First-principles data

rVV10 gives N6 Zn1 (space group P2<sub>1</sub>/c, no. 14) (-1% isotropic strain within the (001) plane) (remark: without LO-TO splitting) a highest-frequency Γ mode without LO–TO splitting of 2185 cm^-1.